Simulation summary

## In3Au3Ca (space group Pmmn, orthorhombic)
DFT (r2SCAN) results
interband contribution to ε2 at 0.5 eV: 80
interband contribution to ε2 at 0.75 eV: 64
interband contribution to ε2 at 1 eV: 57
interband contribution to ε2 at 1.25 eV: 40
interband contribution to ε2 at 1.5 eV: 26
interband contribution to ε2 at 2 eV: 13

## Pd2BaSi (space group R-3m, rhombohedral)
DFT (r2SCAN) results
shortest Pd–Si distance: 2.53 Å
shortest Ba–Pd distance: 3.37 Å

## K2NpW3O12 (space group R-3m)
DFT (r2SCAN) results
effective mass of holes in the a–b plane: 8.0 m₀
hole effective mass along the c axis: 2.1 m₀

## SnAg3Pd4 (space group I4/mmm, tetragonal)
DFT (r2SCAN) results
unscreened Drude plasma frequency ħω_p: 5.84 eV
unscreened plasma energy (minimum over polarisation directions): 5.21 eV
−ε1/ε2 at 633 nm: 0.47
solar absorptance of an opaque sample: 35 %
daylight transmission at 10 nm thickness: 31 %
width of the hyperbolic frequency range: 0.00 eV

## La4CBiSb (space group Cmcm)
r²SCAN+rVV10 results
shear modulus μ: 22.9 GPa
Young modulus: 60.6 GPa
ν: 0.32
mass per unit volume: 6.90 g/cm³
hydrostatic bulk modulus: 56.6 GPa
Ranganathan–Ostoja-Starzewski anisotropy index: 0.99

## Zr3RhS6 (space group R-3, rhombohedral)
DFT (r2SCAN) results
log-log slope of magnetic moment versus volume: 5.08
hydrostatic bulk modulus: 73.7 GPa

## Ni2RhZnN (space group P4/mmm)
DFT (r2SCAN) results
ΔHf: -0.12 eV atom⁻¹

## MoW2Ta3 (space group P4/mmm, tetragonal)
DFT (r2SCAN) results
real permittivity ε′ at 633 nm: -3.2
imaginary part of the dielectric function at 633 nm: 15

## Np2NiRbS4 (space group Cmcm, orthorhombic)
DFT (r2SCAN) results
magnetic moment per atom: 0.88 μB/atom

## Y8SbTe4Se3 (space group R-3m)
r²SCAN+rVV10 results
CIE L*: 60
redness (a*): 9
b*: 13
chroma C*: 16

## SnAu6Cu (space group P4/mmm, tetragonal)
DFT (r2SCAN) results
ρ × λ (worst axis): 10.5 ×10⁻¹⁶ Ω m²

## Np2La5S12 (space group C2/m, monoclinic)
r²SCAN+rVV10 results
cell volume per atom: 27.4 Å^3/atom

## Rh4Ca3Ge4 (space group Immm, orthorhombic)
DFT (r2SCAN) results
n(Rh 4d) per atom summed over filled states: 8.5
barycentre of the filled part of the Rh 4d band referenced to the Fermi energy: -2.49 eV
n(Ge 4s) per atom summed over filled states: 1.5
barycentre of the filled part of the Ge 4s band referenced to the Fermi energy: -9.01 eV
n(Ge 4p) per atom summed over filled states: 3.1
barycentre of the filled part of the Ge 4p band referenced to the Fermi energy: -3.14 eV

## SnCrMg14 (space group Amm2, orthorhombic)
DFT (r2SCAN) results
Cr 3d partial density of states at the Fermi level per eV per Cr atom: 0.40
Sn 5s partial density of states at the Fermi level per eV per Sn atom: 0.063
Sn 5p partial density of states at the Fermi level per eV per Sn atom: 0.44

## Al4AuAg3Sr2 (space group P-4m2, tetragonal)
DFT (r2SCAN) results
ρ × λ (worst axis): 25.3 ×10⁻¹⁶ Ω m²

## Sn6Ru4Ca (space group I-42m, tetragonal)
DFT (r2SCAN) results
ΔHf: -0.27 eV atom⁻¹

## YBC (space group C2/m)
DFT (r2SCAN) results
ΔHf: -0.58 eV atom⁻¹

## RbKIn2Pb2 (space group P4mm)
DFT (r2SCAN) results
n(In 5p) per atom summed over filled states: 1.8
barycentre of the filled part of the In 5p band referenced to the Fermi energy: -3.16 eV
n(Pb 6s) per atom summed over filled states: 1.6
barycentre of the filled part of the Pb 6s band referenced to the Fermi energy: -8.36 eV
n(Pb 6p) per atom summed over filled states: 2.9
barycentre of the filled part of the Pb 6p band referenced to the Fermi energy: -1.97 eV

## ZnPd6Co (space group P4/mmm, tetragonal)
DFT (r2SCAN) results
magnetic moment per atom: 0.43 μB/atom

## KFr2At3 (space group P-3m1, trigonal)
r²SCAN+rVV10 results
shortest K–At distance: 3.65 Å
shortest Fr–At distance: 3.96 Å

## Li3Fr2I5 (space group C2/m, monoclinic)
r²SCAN+rVV10 results
cell volume per atom: 39.0 Å^3/atom

## Au2Pd2Sr3Ge4 (space group Immm, orthorhombic)
DFT (r2SCAN) results
⟨q_Bader⟩(Sr): 1.42 e
⟨q_Bader⟩(Pd): -0.90 e
⟨q_Bader⟩(Au): -0.69 e
⟨q_Bader⟩(Ge): -0.27 e

## Zr4Ni3Cu (space group Pmm2)
DFT (r2SCAN) results
n(Zr 4d) per atom summed over filled states: 3.2
barycentre of the filled part of the Zr 4d band referenced to the Fermi energy: -2.20 eV
n(Ni 3d) per atom summed over filled states: 8.8
barycentre of the filled part of the Ni 3d band referenced to the Fermi energy: -2.43 eV
n(Cu 3d) per atom summed over filled states: 9.6
barycentre of the filled part of the Cu 3d band referenced to the Fermi energy: -3.89 eV

## PtC10N2H10Cl2 (space group P-1)
r²SCAN+rVV10 results
avg. Bader vol. (N): 11.7 Å³
avg. Bader vol. (H): 6.1 Å³
avg. Bader vol. (Pt): 20.9 Å³
avg. Bader vol. (C): 10.6 Å³
avg. Bader vol. (Cl): 31.4 Å³

## NbTa2Ti8 (space group C2/m, monoclinic)
DFT (r2SCAN) results
ΔHf: 0.09 eV atom⁻¹

## RuCaB (space group P-6m2, hexagonal)
DFT (r2SCAN) results
cell volume per atom: 16.4 Å^3/atom

## AlGa3Ag2 (space group C2/m, monoclinic)
DFT (r2SCAN) results
ρ × λ (worst axis): 22.0 ×10⁻¹⁶ Ω m²

## AuPd2Ca6N (space group P21/c, monoclinic)
DFT (r2SCAN) results
⟨q_Bader⟩(Ca): 1.33 e
⟨q_Bader⟩(Pd): -2.03 e
⟨q_Bader⟩(Au): -1.83 e
⟨q_Bader⟩(N): -2.08 e

## Al2Ga2GeO8 (space group C2/m, monoclinic)
DFT (r2SCAN) results
electron DOS mass mde: 0.34 m₀
conduction-band effective DOS at room temperature: 5.1e+18 cm^-3
ΔE to next CB: 2.77 eV
mh: 5.7 m₀
DOS effective mass m*_DOS (holes): 7.6 m₀
VB effective density of states at room temperature: 5.3e+20 cm^-3

## Sn3ZnSr2 (space group Cm, monoclinic)
DFT (r2SCAN) results
electric field gradient Vzz at Zn: 6.65 ×10²¹ V/m²
EFG asymmetry (Zn): 0.19
modulus of the zinc nuclear quadrupole coupling e²Qq/h: 19.6 MHz
highest ν_NQR(Zn): 5.85 MHz

## Ca6Si5N2 (space group Pmmn, orthorhombic)
DFT (r2SCAN) results
absorption cross section per particle volume (C_abs/V) for a small sphere immersed in water, 400 to 700 nm: 9.7 μm²/μm³
absorption cross section per particle volume (C_abs/V) for a small sphere immersed in water, 700 to 1350 nm: 4.8 μm²/μm³

## Y3Se2S2 (space group C2/m, monoclinic)
r²SCAN+rVV10 results
avg. Bader vol. (Y): 15.0 Å³
avg. Bader vol. (Se): 35.8 Å³
avg. Bader vol. (S): 29.7 Å³